Calculated properties

| compound | space group | case | method | CBM effective mass [m_0] |
|---|---|---|---|---|
| monoclinic W₂SeTe₃ | #10 | 2D sheet, thickness of 2 layers | HSE | 0.47 |
| tetragonal MgHgZn₂Te₄ | #121 | - | GGA-PBEsol | 0.08 |